Computed values

| Crystal | Case | Method | Remark | P 2p3/2 BE (vs. E_F, one-point calibration to experiment) [eV] |
|---|---|---|---|---|
| Mo(110), with half a layer of O in threefold hollows (2×1) | P atom (in C4H10O3P; bonded to 3 O and C) of reacted BuPO3H2 (split into C4H10O3P (on Mo) and H (on O)), coverage 0.55 per nm² | r2SCAN ΔSCF on r2SCAN+rVV10 geometries | its lab check passed, but had no case like this; other products may be lower | 133.57 |